Computed values

When Ta at the [1-210](20-21) STGB in hcp Ru (tilt axis [1-210], boundary plane (20-21)) (area per solute atom of 0.72 nm²) is calculated with r²SCAN (remark: not checked against measurements; the host has moments that may be an artifact), the free-surface segregation energy from a substitutional site in bulk Ru (negative if bound) (solute at its most stable site on either fracture surface) is -0.45 eV.
When Cu at the coincidence-site interface formed by Ru(0001) and WC-structure TaN(0001) with N termination (A = 1.01 nm² per solute, coincidence lattice of 16:13 surface meshes, azimuthal rotation 13.9°, TaN strained by 2.2% and 2.2%) is calculated with r²SCAN (remark: not checked against measurements; an idealized interface, with no sites tried inside the TaN; the fracture surfaces are metastable), the free-surface segregation energy from a substitutional site in bulk Ru (negative if bound) (solute on the TaN fracture surface) is -0.44 eV.
When P at the coincidence interface of Ru(0001) with Si-terminated 3C-SiC(111) (one solute atom per 0.76 nm², matched at 4:3 surface cells, rotated by 30°, SiC strained by 1.4% and 1.4%) is calculated with r²SCAN (remark: not checked against measurements; an idealized interface, with no sites tried inside the SiC; includes a transfer of charge that parted faces wouldn't have), the free-surface segregation energy from a substitutional site in bulk Ru (negative if bound) (solute on the SiC fracture surface) is -2.36 eV.